With r²SCAN+rVV10, we obtain for Ga2TeF4 [P21/m] a magnetic moment of 0.0 Bohr magnetons per atom. Calculations on Mg3(BO3)2 [R-3c] with DFT (r2SCAN) yield a magnetic moment of 0.0 Bohr magnetons per atom. With DFT (r2SCAN), we obtain for Na4CdOF4 [P4_2/m, #84] a magnetic moment of 0.0 Bohr magnetons per atom. With DFT (r2SCAN), we obtain for Sr3Co2Ni4P6 [Immm, #71] a magnetic moment of 0.0 Bohr magnetons per atom.